According to ωB97M-V/SMD//B3LYP-D4, the reaction of aqueous HF with Ga(OH)2(H2O)-OSn(OH)3 (a model cluster for oxides of In, Ga, Zn or Sn, including IGZO and ITO) that breaks the Ga-O bond (3 additional explicit H₂O, etchant at 1 mol L⁻¹, path starting with binding of the new group at the metal center) (remark: this method missed its lab check; includes the metal's uptake of water; the metal may hold too few waters; forms with a further bridge, which can be much lower, were left out) has an electronic complexation energy (reactant complex minus separated reactants) of -155.6 kJ mol⁻¹, an electronic energy of TS1 (Ga–F bond formation and 3 H transfers) relative to the separated reactants of -121.8 kJ mol⁻¹, a relative electronic energy of the intermediate with the bond uncleaved and a new ligand other than water at the metal center (separated reactants = 0) of -169.9 kJ mol⁻¹ and an electronic energy of the post-reactive complex measured from the reactants at infinite separation of -139.0 kJ mol⁻¹. At the ωB97M-V/SMD//B3LYP-D4 level, the aqueous cleavage of the Si-Si bond of Si(OH)3-SiH2PH2 (a cluster model of phosphorus-doped silicon) by F⁻ (3 added explicit waters, c(etchant) = 1 mol/L, along the associative path) (remark: this method missed its lab check) shows an electronic complexation energy (reactant complex minus separated reactants) of -61.2 kJ mol⁻¹, an electronic energy change from the separated reactants to the first transition state (forming the Si-F bond) of -43.3 kJ mol⁻¹, a ΔE_elec of the intermediate (adduct) vs. separated reactants of -51.9 kJ mol⁻¹, an electronic energy of the second transition state relative to the separated reactants, Si-Si breaks and H transfer of -20.1 kJ mol⁻¹ and an electronic energy of the post-reactive complex measured from the reactants at infinite separation of -148.0 kJ mol⁻¹. At the ωB97M-V/SMD//B3LYP-D4 level, the aqueous cleavage of the B-O bond of B(OH)F-OSi(OH)3 (a cluster model of borosilicate glass) by HO2⁻ (keeping its O-O bond) (3 further explicit waters, etchant at 1 mol/L, associative path) (remark: this method missed its lab check) shows an electronic complexation energy (reactant complex minus separated reactants) of -88.6 kJ mol⁻¹, an electronic energy ΔE of transition state 1 (hydrogen transfer and B–O bond formation) referenced to the free reactants of -78.0 kJ mol⁻¹, a ΔE_elec of the intermediate (adduct) vs. separated reactants of -151.6 kJ mol⁻¹, an electronic energy of the second saddle point (B-O breaking) relative to the separated-reactant asymptote of -56.7 kJ mol⁻¹ and an electronic energy of the post-reactive complex measured from the reactants at infinite separation of -129.9 kJ mol⁻¹. According to ωB97M-V/SMD//B3LYP-D4, the Si–N bond-breaking reaction in the etching of SiCN by aqueous HF2⁻ with NH4⁺, modeled by the Si(CH3)(OH)2-NHSiH3 cluster (3 additional explicit water molecules, 1 M preassociated etchant, associative pathway) (remark: this method missed its lab check) has an electronic complexation energy (reactant complex minus separated reactants) of -44.4 kJ mol⁻¹, an electronic energy change from the separated reactants to the first transition state (forming the Si-F bond) of -6.3 kJ mol⁻¹, a relative electronic energy of the first intermediate (adduct, separated reactants = 0) of -18.6 kJ mol⁻¹, an electronic energy of TS2 (H transfer) relative to the separated reactants of -6.3 kJ mol⁻¹, a ΔE_elec of INT2 (adduct) vs. separated reactants of -70.4 kJ mol⁻¹ and a TS3 electronic energy (Si-N bond breaks, vs. free reactants) of -68.3 kJ mol⁻¹.